r²SCAN predicts that C_As substitutional defect at a 30° Shockley partial with Ga core in GaAs (F-43m, cubic) (Burgers vector 1/6⟨112⟩, line along ⟨110⟩, glide plane (111), core structure: glide set, with its core atoms paired along the line, one defect per 16.0 Å of line) (remark: not checked against measurements; includes the potential of a charged line, which depends on the cell) has a transition level above the bulk valence band (+1/-1, at the core) of 0.51 eV.
r²SCAN gives B substituting for C at the interstitial-type Frank partial in C (Fd-3m, cubic) (Burgers vector 1/3⟨111⟩, line along ⟨110⟩, fault plane (111), core structure: 5/7 ring, with every atom fourfold, one defect per 10.1 Å of line) (remark: not checked against measurements) a transition level above the bulk valence band (0/-1, at the core) of 0.34 eV.